Computed values

[r2SCAN on HSE06 geometries] h-boron nitride (space group #194), N–H defect pair (N_B–H_i), at the measured lattice, charge 0, spin 1/2, about Cs symmetry, nucleus: N with 2 N at 1.40 Å, part of the defect and with the most spin (remark: in a test radical the isotropic part was over 25% off the all-electron value): ¹⁴N Fermi contact hyperfine constant = 61.1 MHz, nitrogen-14 anisotropic hyperfine parameter (A∥ − a)/2 = 40.7 MHz
[r2SCAN] beta-gallia (space group #12), S–vacancy defect pair (S_O–V_O), on O bonded to 3 Ga at 1.91 Å on average and O bonded to 4 Ga at 2.01 Å on average, magnetization 1 μB per cell at charge +3 and 0 μB per cell at charge +2 (remark: one charge is never the lowest (negative U); the same atoms are lower as another defect; the pair isn't bound at some charges; one charge would lose its carrier to a band; such values missed their lab check): ħω_eff, charge state q = +3, along the +3/+2 configuration coordinate = 28 meV, relaxation energy in charge state +2, from the equilibrium geometry of charge state +3 = 1.18 eV, electron–phonon coupling strength (Huang–Rhys factor) in charge state +2, from the geometry of charge state +3 = 28, ħω_eff, charge state q = +2, along the +3/+2 configuration coordinate = 37 meV, emission linewidth at 0 K for electron capture by the +3 charge state = 0.58 eV